Computed values

Within ωB97M-V/SMD//B3LYP-D4, HF-mediated Ta–O bond scission in the Ta2O5 model cluster TaO(OH)2-OTaO(OH)2 in water (6 further explicit waters, etchant at 1 mol/L, a path on which the metal first binds the new group) (remark: this method missed its lab check; includes the metal's uptake of water; the metal may hold too few waters; forms with a further bridge, which can be much lower, were left out) is found to have an electronic energy of the product complex relative to the isolated reactants of -184.5 kJ mol⁻¹.
the breaking of the Ga-O bond in a cluster model of Ga2O3, GaF2(H2O)-OGa(OH)2(H2O), by HF with H3O⁺ participation in the aqueous phase (3 further explicit waters, etchant at 1 mol/L, its parts already together, a path on which the metal first binds the new group) was studied in ωB97M-V/SMD//B3LYP-D4 (remark: this method missed its lab check; includes the metal's uptake of water; the metal may hold too few waters; forms with a further bridge, which can be much lower, were left out), where its electronic energy of the product complex relative to the isolated reactants equals -151.4 kJ mol⁻¹.
H3PO4-mediated Si–O bond scission in the SiO2 model cluster Si(OH)3-OSi(OH)2F in water (3 further explicit waters, etchant at 1 mol/L, associative path) was studied in ωB97M-V/SMD//B3LYP-D4 (remark: this method missed its lab check), where its electronic energy of the product complex relative to the isolated reactants equals -59.0 kJ mol⁻¹.